- Rb$_{3}$SiTe$_{3}$ (C2/m, no. 12): DFT (PBEsol) m$_{h}$* (harmonic average over directions) 0.829 m₀, arithmetic mean of the Voigt and Reuss shear moduli 8.39 GPa, Hill-averaged Young's modulus 21.06 GPa, VRH Poisson's ratio 0.254, aggregate compressional wave velocity V$_{P}$ 2.535 km s⁻¹
- Lu2S3 (R-3m): PBEsol+D3 m$_{h}$* (harmonic average over directions) 0.744 m₀
- Y$_{4}$Hf$_{3}$Zr$_{3}$O$_{18}$ (Cm, no. 8): BEEF-vdW m$_{h}$* (harmonic average over directions) 1.436 m₀
- Mg$_{3}$Hg$_{2}$Se$_{5}$ (I$\bar{4}$m2, no. 119): DFT (PBEsol) m$_{h}$* (harmonic average over directions) 0.268 m₀, arithmetic mean of the Voigt and Reuss shear moduli 14.62 GPa, Hill-averaged Young's modulus 39.90 GPa, elastic constant C$_{11}$ 74.45 GPa, elastic constant C$_{12}$ 31.25 GPa
- MgGeO$_{3}$ (R3, no. 146), under biaxial strain of -3.6% in the (0001) plane: DFT (PBEsol) (remark: doubtful) m$_{h}$* (harmonic average over directions) 1.841 m₀
- GdSiO (R$\bar{3}$m, no. 166): r2SCAN meta-GGA m$_{h}$* (harmonic average over directions) 0.827 m₀, maximum spin magnetic moment on a single atom 6.748 μ_B
- SrTi$_{3}$O$_{7}$ (P2$_{1}$/m, no. 11), uniaxial strain ε = -2% along [100]: DFT (PBEsol) m$_{h}$* (harmonic average over directions) 2.133 m₀, strain energy 2.695 meV/atom, uniaxial stress (+ tensile, − compressive) -3.428 GPa
- tetragonal SnTiO$_{3}$: DFT (PBEsol) m$_{h}$* (harmonic average over directions) 0.459 m₀, arithmetic mean of the Voigt and Reuss shear moduli 38.39 GPa, Hill-averaged Young's modulus 98.72 GPa, elastic constant C$_{11}$ 198.7 GPa, elastic constant C$_{12}$ 89.75 GPa
- Ba2ZnO3 (Immm), -1% uniaxial strain along [100]: PBEsol+D3(BJ) (remark: doubtful) m$_{h}$* (harmonic average over directions) 1.484 m₀
- Cs$_{2}$PtBi$_{2}$ (Cmcm, no. 63): DFT (PBEsol) (remark: doubtful) m$_{h}$* (harmonic average over directions) 0.266 m₀
- PbTa$_{2}$O$_{6}$ (P4/mmm, no. 123): DFT (PBEsol) (remark: doubtful) m$_{h}$* (harmonic average over directions) 1.210 m₀
- beta-Zn2V2O7 (C2/m), -4.5% biaxial strain in the (001) plane, other dimensions held: r2SCAN meta-GGA m$_{h}$* (harmonic average over directions) 2.203 m₀, strain energy 45.05 meV/atom, avg. in-plane stress (+ = tension) -14.50 GPa